Calculated properties

Formula & System & Theory & Remark & Result \\
\hline
indium gallium oxide (amorphous, 3 In per 1 Ga) & O atom (neighbours In at 2.14 Å (which has 5 O), In at 2.21 Å (5 O), In at 2.27 Å (5 O), In at 2.31 Å (6 O)), defect-free, melt-quenched sample 6, broadened by 1 eV, energy scale aligned to the experimental peak of ZnO & LAK with a full core hole on r2SCAN geometries & not checked against measurements; a learned potential made the glass & peak cross-section of the O K-edge absorption (1st of 2 peaks) 1.16 Mb; peak cross-section of the O K-edge absorption (2nd of 2 peaks) 0.70 Mb \\
indium zinc oxide (amorphous, 1 In per 2 Zn) & O atom (neighbours Zn at 1.90 Å (which has 4 O), Zn at 1.91 Å (4 O), Zn at 1.92 Å (4 O); 2.16 Å from the defect) at an O vacancy (charge 0; the missing O was bonded to 2 In and 2 Zn; nearest metals Zn at 2.1 Å, Zn at 2.2 Å, In at 2.3 Å, In at 2.6 Å and Zn at 3.3 Å), 1 eV broadening, energies calibrated against the measured ZnO peak & r2SCAN with half a core hole & not checked against measurements; a learned potential made the glass & peak cross-section of the O K-edge absorption (1st of 2 peaks) 0.88 Mb; peak cross-section of the O K-edge absorption (2nd of 2 peaks) 0.64 Mb \\
amorphous In-Ga-Zn-O (In:Ga:Zn = 2:3:1) & O atom (of a hydroxyl; neighbours In at 2.23 Å (which has 6 O), In at 2.26 Å (5 O), In at 2.40 Å (6 O); H at 0.984 Å; 0.98 Å from the defect) at interstitial H (charge +1; as a hydroxyl; nearest metals Ga at 2.5 Å, In at 2.6 Å, In at 2.6 Å, In at 2.8 Å and Zn at 3.2 Å), 1 eV broadening, energies calibrated against the measured ZnO peak & r2SCAN with a full core hole & not checked against measurements; a learned potential made the glass; includes a lasting rearrangement of the glass & peak cross-section of the O K-edge absorption (1st of 3 peaks) 0.98 Mb; peak cross-section of the O K-edge absorption (2nd of 3 peaks) 1.25 Mb; peak cross-section of the O K-edge absorption (3rd of 3 peaks) 1.38 Mb \\
amorphous In-Ga-Zn-O (In:Ga:Zn = 4:2:3) & O atom (neighbours Ga at 1.83 Å (which has 4 O), Zn at 2.00 Å (4 O), In at 2.11 Å (5 O); 2.72 Å from the defect) at an O vacancy (charge 0; the missing O was bonded to 2 In and 2 Zn; nearest metals Zn at 1.8 Å, In at 1.9 Å, Zn at 2.1 Å, In at 2.4 Å and Ga at 3.4 Å), 1 eV broadening, energies calibrated against the measured ZnO peak & LAK with a full core hole on r2SCAN geometries & not checked against measurements; a learned potential made the glass & peak cross-section of the O K-edge absorption (1st of 5 peaks) 0.70 Mb; peak cross-section of the O K-edge absorption (2nd of 5 peaks) 0.67 Mb; peak cross-section of the O K-edge absorption (3rd of 5 peaks) 0.63 Mb; peak cross-section of the O K-edge absorption (4th of 5 peaks) 0.57 Mb; peak cross-section of the O K-edge absorption (5th of 5 peaks) 0.44 Mb \\
gallium zinc oxide (amorphous, 5 Ga per 1 Zn) & O atom (neighbours Ga at 1.89 Å (which has 5 O), Ga at 1.96 Å (6 O), Ga at 1.98 Å (5 O), Ga at 2.04 Å (5 O)), defect-free, melt-quenched sample 8, broadened by 1 eV, energy scale aligned to the experimental peak of ZnO & r2SCAN with a full core hole & not checked against measurements; a learned potential made the glass & peak cross-section of the O K-edge absorption (1st of 2 peaks) 1.65 Mb; peak cross-section of the O K-edge absorption (2nd of 2 peaks) 0.89 Mb \\
amorphous In-Ga-Zn-O (In:Ga:Zn = 3:1:2) & O atom (of a hydroxyl; neighbours Zn at 1.92 Å (which has 4 O), Zn at 2.03 Å (5 O), Zn at 2.15 Å (4 O); H at 0.973 Å; 0.97 Å from the defect) at interstitial H (charge +1; as a hydroxyl; nearest metals Zn at 2.4 Å, Zn at 2.5 Å, Zn at 2.7 Å, Zn at 2.8 Å and Ga at 3.1 Å), 1 eV broadening, energies calibrated against the measured ZnO peak & r2SCAN with half a core hole & not checked against measurements; a learned potential made the glass & peak cross-section of the O K-edge absorption (1st of 2 peaks) 1.66 Mb; peak cross-section of the O K-edge absorption (2nd of 2 peaks) 0.92 Mb \\
amorphous In-Ga oxide (In:Ga = 2:1) & O atom (neighbours In at 2.08 Å (which has 6 O), In at 2.11 Å (6 O), In at 2.26 Å (7 O)), defect-free, quenched sample 2, 1 eV broadening, energy scale calibrated to ZnO's measured peak & LAK with a full core hole on r2SCAN geometries & not checked against measurements; a learned potential made the glass & peak cross-section of the O K-edge absorption (1st of 4 peaks) 1.21 Mb; peak cross-section of the O K-edge absorption (2nd of 4 peaks) 0.57 Mb; peak cross-section of the O K-edge absorption (3rd of 4 peaks) 0.63 Mb; peak cross-section of the O K-edge absorption (4th of 4 peaks) 0.48 Mb \\
gallium zinc oxide (amorphous, 1 Ga per 1 Zn) & O atom (of a hydroxyl; neighbours Zn at 1.95 Å (which has 4 O), Zn at 1.95 Å (4 O), Zn at 2.35 Å (4 O); H at 0.970 Å; 0.97 Å from the defect) at interstitial H (charge +1; as a hydroxyl; nearest metals Zn at 2.3 Å, Zn at 2.4 Å, Zn at 2.5 Å, Zn at 2.8 Å and Zn at 3.2 Å), 1 eV broadening, energies calibrated against the measured ZnO peak & LAK with a full core hole on r2SCAN geometries & not checked against measurements; a learned potential made the glass & peak cross-section of the O K-edge absorption (1st of 2 peaks) 1.41 Mb; peak cross-section of the O K-edge absorption (2nd of 2 peaks) 0.48 Mb \\